{"compound": "MgZnSiAl2", "space_group": "I4mm, No. 107", "method": "SevenNet-0 (machine-learned potential)", "V/N [Å3/atom]": 17.9}